When monoclinic MnFe(PO4)2 in P2_1/m is calculated with r2SCAN+U, the shear modulus is 45.8 GPa, the Young's modulus is 110 GPa, the Poisson ratio is 0.20, the density is 3.65 g/cm³, the hydrostatic bulk modulus is 60.7 GPa and the universal anisotropy index is 1.3. When monoclinic Fe3(HPO4)4·4H2O in P2_1/c is calculated with r2SCAN+U, the mean Bader basin volume (Fe) is 8.3 Å³, the mean Bader basin volume (H) is 1.7 Å³, the mean Bader basin volume (P) is 2.8 Å³ and the mean Bader basin volume (O) is 15.5 Å³.